When the reaction MoO2Cl2 → MoO2Cl* + Cl* at a full inhibitor layer of trichloro(propyl)silane (bound by Si(nPr)Cl3 → SiC3H7* + 3 Cl*; 2.0 per nm²) on bare Mo(110) (1.54 nm² cell, gas at 10 Pa) is calculated with transition-state theory on r²SCAN+rVV10 (remark: not checked against measurements; from a constrained structure, not a true saddle; the inhibitors move aside, over an unknown barrier; the product can fall back, so it assumes a further step that takes 1 s; the top may be a constrained point on the way into the layer; with estimated vibrations), the log10 of the net rate per site in s⁻¹ at 250 °C, for this reaction in the absence of competing ones is -0.7, the log10 of the net rate per site in s⁻¹ at 400 °C, for this reaction in the absence of competing ones is -3.7 and the log10 of the net rate per site in s⁻¹ at 550 °C, for this reaction in the absence of competing ones is -5.6. We ran DFT-HSE06 on LaIr2Si2 (space group I4/mmm) (r2SCAN structure) and found that its ρλ along the a axis at constant λ is 27.2 ×10⁻¹⁶ Ω m², its ρ₀λ product along c (constant mean free path approximation) is 11.5 ×10⁻¹⁶ Ω m² and its resistivity × mean free path (constant MFP, based on direction-averaged conductivity) is 18.7 ×10⁻¹⁶ Ω m². We ran rev-vdW-DF2 on cleavage of fluorine from surface-bound TaF5, with TaF4 and F both staying adsorbed, on TaSi2(10-12) terminated by silicon (remark: this method puts whole depositions too far uphill) and found that its ΔEr (each adsorbed species calculated separately) is -0.39 eV. We ran harmonic transition-state theory on RPBE//rev-vdW-DF2 on the surface step RuHCl3* + H* → RuCl3* + H2* on the (0001) face of ruthenium (remark: only an estimate, as no saddle converged; further bonds break past the saddle) and found that its log10 k_fwd (s⁻¹ per site, unit coverages) at 200 °C is 4.4, its log10 k_fwd (s⁻¹ per site, unit coverages) at 300 °C is 6.5, its log10 k_fwd (s⁻¹ per site, unit coverages) at 400 °C is 8.0 and its log10 of the reverse rate coefficient in s⁻¹ per surface site at 300 °C, for unit coverages of the reacting species is 12.1.